Computed values

With vdW-DF3-opt2, we obtain for CsAgS (space group No. 194) (remark: without LO-TO splitting) a highest optical phonon frequency at Γ of 196 1/cm.
With HSE06 hybrid DFT, we obtain for SrCaGa (space group No. 129) (remark: without LO-TO splitting) a highest optical phonon frequency at Γ of 211 1/cm.